| Crystal | Symmetry | Method | Remark | Result |
|---|---|---|---|---|
| orthorhombic Al3AsGaP3 | Pmm2 | r²SCAN | - | volume per atom 21.0 A^3/atom |
| rhombohedral AlPTeZn | R3m | r²SCAN | without LO-TO splitting | highest Γ-point phonon frequency 398 1/cm |
| orthorhombic C2Si2TaTi3 | Pmm2 | HSE06 | - | calculated E_gap 0.00 eV |
| trigonal Al3As3InP | P3m1 | PET-OMat-S (machine-learned potential) | - | direction-averaged lattice contribution to the thermal conductivity at 300 K 16.82 W/(m K); κ_lat ⊥ c at 300 K 20.89 W/(m K); phonon thermal conductivity along the c-axis at 300 K 8.667 W/(m K); orientation-averaged phonon thermal conductivity at 300 K for isotopically pure material 16.83 W/(m K) |
| Zr2TeSe6 | C2/m | rVV10 | - | electron effective mass m* 0.46 m_e |
| orthorhombic HfPt2 | Cmcm | PBEsol | - | longitudinal sound speed in the polycrystalline material 3.826 km s⁻¹; S-wave velocity of the polycrystalline material 1.605 km s⁻¹; elastic-constant Debye temperature T_D 211.4 K |
| Zr2Hf2CoIrSi4 | C222 | MACE-MPA-0 (machine-learned potential) | - | lowest ω_opt(Γ) (< 0 if imaginary) 56.40 1/cm |
| YVN2 | R-3m | r²SCAN | - | basal-plane ρλ 12.68 10⁻¹⁶ Ω m²; out-of-plane (c-axis) ρλ product 18.32 10⁻¹⁶ Ω m² |